Simulation summary

r²SCAN gives monoclinic SrBaO$_{4}$ [C2/m] a mean distance from the Ba site to its 8 nearest neighbours of 2.745 Å.

r²SCAN predicts that monoclinic Ba$_{2}$SiF$_{8}$ [C2/m] has a mean distance from the Ba site to its 8 nearest neighbours of 2.690 Å.